Task: estimate the DFT (r2SCAN) result for FeCo2Si3 (P212121).
Answer: compression modulus 230 GPa

Task: estimate the DFT (r2SCAN) result for Co4 In1 Pa1 (F-43m).
Answer: compression modulus 152 GPa

Q: What does r2SCAN+D4 give for Te3 Zr1 (C2/m)?
A: The compression modulus is 32 GPa.

Task: estimate the DFT (r2SCAN) result for Hf1 N5 Y4 (P-3m1).
Answer: compression modulus 188 GPa

Q: What does DFT (r2SCAN) give for Ca3 N2 (C2/m)?
A: The compression modulus is 70 GPa.

Task: estimate the DFT (r2SCAN) result for La3SbN (Pm-3m).
Answer: compression modulus 78 GPa

Q: What does DFT (r2SCAN) give for MgWOsZn (F-43m)?
A: The compression modulus is 205 GPa.

Task: estimate the DFT (r2SCAN) result for Ba1 Hf6 S24 Sb4 Ta2 (P-31m).
Answer: compression modulus 22 GPa

Task: estimate the DFT (r2SCAN) result for Ge3SiO8 (P21/c).
Answer: compression modulus 265 GPa

Q: What does DFT (r2SCAN) give for Ni6Sn2Si (P-62m)?
A: The compression modulus is 156 GPa.

Q: What does DFT (r2SCAN) give for Pt8Sb (P-3m1)?
A: The compression modulus is 240 GPa.

Task: estimate the DFT (r2SCAN) result for RbCu2Ga3O6 (R-3m).
Answer: compression modulus 151 GPa

Q: What does r2SCAN+U give for Cu1 Li1 O2 (P2₁/m)?
A: The compression modulus is 83 GPa.

Q: What does DFT (r2SCAN) give for LiCa2Ni2 (R-3m)?
A: The compression modulus is 22 GPa.

Task: estimate the DFT (r2SCAN) result for Ce4AlSi3O16 (P-4m2).
Answer: compression modulus 162 GPa

Q: What does DFT (PBEsol) give for Hf3Ti3In2B (P-62m)?
A: The compression modulus is 119 GPa.